Calculated properties

| Formula | Symmetry | Case | Functional | Remark | Result |
|---|---|---|---|---|---|
| InGaZnO4 in the R3m structure with 25% W occupancy of the Ga positions (dopant density 3.1×10²¹ cm⁻³) | - | host crystal with unmixed Ga and Zn layers at its undoped r2SCAN lattice constants, regularly spaced neutral dopants on sites with mirror symmetry only, without spin-orbit effects | r²SCAN | not checked against measurements; another form is close in energy, and other methods may prefer it; its carriers are neither clearly free nor bound | mean energy of the minority-spin W d level in the conduction band (above the valence band edge) 4.82 eV; bottom of the minority-spin W d level in the conduction band (above the valence band edge) 4.01 eV; top of the minority-spin W d level in the conduction band (above the valence band edge) 5.33 eV; filling fraction of the minority-spin W d level resonant with the conduction band 0.0 %; share on W of the minority-spin W d level in the conduction band 62 % |
| diamond cubic Si | Fd-3m, #227 | H_{i}, total spin moment of 1 μB in the 0 charge state and 0 μB in the -1 charge state, with a metastable structure in the 0 charge state | HISS | one charge is never the lowest (negative U); such values missed their lab check | emission linewidth at 0 K for electron capture by the 0 charge state 0.16 eV; free-to-bound emission linewidth at 0 K (hole capture in charge state -1) 0.14 eV |
| a shorted capacitor of polar (Pca21) ZrO2 (001) between Ti-ended TiN(111) electrodes | - | 6 cation planes thick, rock-salt TiN strained to fit the film, abrupt single-domain model, polarization counted from cubic fluorite | r2SCAN+rVV10 | not checked against measurements; the film is so thin that its interfaces distort its middle | electric field across the film thickness (negative when opposing the polarisation) -2.4 MV/cm |
| V_W substitution paired with a neighbouring S vacancy in unsupported monolayer 2H-WS2 | - | - | r2SCAN+rVV10 | a lower bound, as the guest's own compounds aren't counted; not checked against measurements | ΔEf, neutral charge state, W-rich, V supplied by bcc V 1.65 eV; ΔEf, neutral charge state, S-rich, V supplied by bcc V 0.38 eV |
| CH3N(CH3)CH2CHN(C)CH3 adsorbed on Al/Co-terminated CoAl(110) | - | - | RPBE//rev-vdW-DF2 | the same calculation in rev-vdW-DF2 missed its lab check | ΔEf (vs. CH4(g), NH3(g), H2(g)) 8.22 eV |
| gaseous Sn(O)H | - | name: hydridooxotin | ωB97M-V//ωB97X-D3(BJ) | not checked against measurements; spin-contaminated | vertical ionization potential 9.54 eV |
| H at an interstitial site in amorphous In-Ga-Zn oxide (In:Ga:Zn = 2:1:1 at. ratio) | - | charge -1, H bonded to an O whose neighbours are Zn at 2.04 Å, Zn at 2.18 Å, In at 2.18 Å, next O at 1.77 Å from the H | r²SCAN | a learned potential made the glass; this method's wavenumbers just missed their lab check | ν_O-H (harmonic) 3238 1/cm; O–H distance 0.989 angstrom; Bader charge of the hydrogen atom 0.59 e |
| Si-Si bond oxidation by H2O2 in water (silicon cluster model Si(OH)3-SiH3) | - | microsolvated by 4 additional H2O, c(etchant) = 1 mol/L, oxidation in multiple steps | ωB97M-V/SMD//B3LYP-D4 | this method missed its lab check; the change with temperature is unreliable | largest free energy barrier at 80 °C measured from the reactants or any preceding minimum 107.4 kJ mol⁻¹; log10 of the reaction rate per bond in 1/s from the Eyring equation at 80 °C with 1 M etchant -3.0 |
| the gas-phase dissociative ionization e⁻ + PCl2(SMe) → PCl2⁺ + SMe + 2 e⁻ | - | - | CCSD(T)//ωB97X-D3(BJ) | not checked against measurements | Eth (thermochemical, 0 K) 11.25 eV |
| cubic Y2O3 | - | H_{i}, charge 0, spin 1/2, about C3 symmetry, nucleus: Y with 6 O at 2.25 to 2.33 Å, 4.43 Å from the atom with the most spin, mean of 3 alike | HSE06 | this charge is never the stable one; the isotropic part lacks core polarization | smallest-magnitude principal value of the ⁸⁹Y hyperfine tensor -1.57 MHz; ⁸⁹Y principal hyperfine coupling constant (intermediate in magnitude) -1.60 MHz; ⁸⁹Y principal hyperfine coupling constant (largest in magnitude) -2.31 MHz |
| Si4O5N2 (amorphous) | - | one NO molecule, bottleneck in one glass model, ring made of 7 Si, 2 N and 5 O atoms, centred 1.81 Å from the nearest unperturbed host atom, closest guest–host contact N–O at 2.17 Å | r2SCAN+rVV10 | a learned potential made the glass; the search can miss sites where the gas takes an electron or reacts | jump length across the barrier 6.2 angstrom; greatest start-to-end displacement of an atom of the glass matrix in the activated hop 0.2 angstrom; single-jump Ea from the less stable side (coarser settings) 1.81 eV; diffusion barrier of that individual hop from its more stable site, with coarser settings 2.13 eV |
| Cu | Fm-3m, #225 | Na impurity | PBEsol on r2SCAN geometries | the same calculation in r2SCAN missed its lab check on differences between solutes | equilibrium activation enthalpy of vacancy-assisted diffusion, with its most stable site as the zero of energy 1.72 eV |
| dissociative attachment process e + Te(SiH3)Cl → Cl + Te(SiH3)⁻ in the gas phase | - | - | r2SCAN-D4//ωB97X-D3(BJ) | not checked against measurements | Eth (thermochemical, 0 K) 0.14 eV |
| amorphous InGaZnO4 surface with OH at an areal density of 6.9 nm⁻² | - | intact adsorbed SiH2I2, adsorption density 0.86 nm⁻² | r2SCAN on r2SCAN+rVV10 geometries | one small patch, and a learned potential made the glass; the surface is metastable, as it has a lower form; at best metastable, as a reacted form is lower | change in vacuum level on adsorption (after minus before) 0.38 eV |
| free-standing (010) slab of monoclinic (P21/c) HfO2 with 6 cation layers | - | p(1×2) cell, clean slab | one-shot HSE06 on r2SCAN+rVV10 orbitals and geometries | this method missed its lab check; the k-mesh can miss a band edge | ionization energy from the bulk VBM averaged over both surfaces 9.00 eV |
| amorphous InGaZnO_x (In/Ga/Zn molar ratio 1/4/1) | - | Ga atom (bonded to 5 O; 3.97 Å from the defect) at an O vacancy holding two H (charge 0; as two H on metals; the missing O was bonded to 1 In and 2 Ga; nearest metals Ga at 2.1 Å, Ga at 2.4 Å, In at 2.5 Å, Ga at 2.9 Å and Ga at 3.3 Å) | r²SCAN | such values missed their lab check; a learned potential made the glass | ⁷¹Ga quadrupole coupling constant (C_Q) -10.3 MHz; quadrupole asymmetry parameter η 0.84 |
| a free-standing (-111) film of 6 cation layers cut from monoclinic (P21/c) Hf0.5Zr0.5O2 | - | Hf and Zr in alternate planes, bare | r2SCAN+rVV10 | not checked against measurements | ⟨q_Bader⟩ of cations in cation layer 1 (surface layer = 1, average of both faces) 2.63 e; ⟨q_Bader⟩ of cations in cation layer 2 (surface layer = 1, average of both faces) 2.67 e; ⟨q_Bader⟩ of cations in cation layer 3 (surface layer = 1, average of both faces) 2.67 e |
| Ca and Ti co-doped wurtzite GaN (8.33% and 8.33% of cation sites, respectively) | - | (0001) epitaxial film, +2% biaxial strain, alloy modeled by one Ga40Ca4Ti4N48 SQS | r²SCAN | not checked against measurements | a-axis lattice constant 3.311 angstrom; c 5.145 angstrom |
| SiOCH model surface of methylated a-SiO2 (2.8 Si-CH3/nm², 1.4 OH/nm²) | - | reaction [C4H12NSi]* + RuCpEt(CO)2 → [C4H12NSi]Ru(C5H5)Et(CO)* + CO (RuCpEt(CO)2 = dicarbonyl(cyclopentadienyl)(ethyl)ruthenium) at a full inhibitor layer of bis(dimethylamino)dimethylsilane (bound by SiMe2(NMe2)2 + H* → SiC4H12N* + C2H7N; 0.7 per nm²), in-plane cell area 1.45 nm² | ωB97M-V//r2SCAN+rVV10 | not checked against measurements; one patch of a glass that a learned potential made; the slab may have a lower form | ΔE_rxn (separated reactants → adsorbed products) 0.77 eV; reaction energy including product desorption, relative to the separated reactants 0.77 eV |
| Cl_O in amorphous In-Ga-Zn-O (In:Ga:Zn = 4:1:1) | - | O site, pre-defect bonds to In of 2.11/2.11/2.11 Å, EF = EC, vs. ½Cl2 and ½O2 | DD-PBE0 | a learned potential made the glass; not checked against measurements; one site in one model; may include the glass's own relaxation | ΔEf (charge +1) 2.27 eV; ΔEf (charge -1) 3.12 eV |
| aqueous cleavage of the B-O bond of B(OH)2-OSi(OH)3 (a cluster model of borosilicate glass) by H2O2 (keeping its O-O bond) | - | 3 additional explicit water molecules, 1 M etchant, associative mechanism | r2SCAN-D4/SMD//B3LYP-D4 | this method missed its lab check | largest free energy barrier at 25 °C measured from the reactants or any preceding minimum 47.5 kJ mol⁻¹; log10 of the reaction rate per bond in 1/s from the Eyring equation at 25 °C with 1 M etchant 4.5 |
| MgO | Fm-3m | Sb on Mg's site, charge +3, no free-carrier scattering, 1e20 defects/cm³ | PBEsol (partly with r2SCAN force constants) + T-matrix and Boltzmann transport | the same calculation in r2SCAN missed its lab check on dopants that give free carriers | lattice thermal conductivity at room temperature with defect scattering from the mass difference only 43.8 W/(m K) |
| perovskite polymorph of CdHfO3 | - | zero-stress R3c structure, apc ≤ bpc ≤ cpc, single domain, fixed strain, T = 0 K | r2SCAN+rVV10 with PBEsol's Born charges and ε∞ | not checked against measurements | static εr (E ∥ a) 24.4; static dielectric constant along b 24.4; static permittivity εc 24.4 |
| Al-doped tetragonal (P42/nmc) Hf0.75Zr0.25O2 with Al on 12.5% of cation sites and compensating vacancies on 3.12% of O sites | - | unstressed, disorder represented by a single Hf21Zr7Al4O62 quasirandom cell | r2SCAN+rVV10 | the tetragonal cell is distorted, and is tetragonal only on average | mean atomic charge of Al from Bader analysis 2.59 e; mean atomic charge of Hf from Bader analysis 2.72 e; mean atomic charge of Zr from Bader analysis 2.69 e; mean atomic charge of O from Bader analysis -1.39 e |